an extra Co atom in amorphous Ta2O5, charge +1, mean over cells' lowest sites by r2SCAN meta-GGA (remark: this method missed its lab check; a learned potential made the glass) -> nearest-neighbor distance of Co 2.03 Å
Si [Fd-3m, No. 227], Co_i at the core of the undissociated screw dislocation, Burgers vector 1/2⟨110⟩, line along ⟨110⟩, core structure: glide set, reconstructed with a double period, one defect per 15.4 Å of line by r2SCAN meta-GGA -> d_NN(Co), bulk, q = +1 2.41 Å, net charge on the cobalt atom from Löwdin population analysis, for the bulk defect with total charge +1 0.77 e, Hirshfeld magnetic moment of Co in the bulk in charge state +1 1.61 μ_B